Calculated properties

With r2SCAN+rVV10, for the best-conducting or the mean polarisation, we obtain for Ti2O2N (P-3m1) a lowest plasmon energy ħω_p (highest-conductivity or averaged polarization) of 12.61 eV.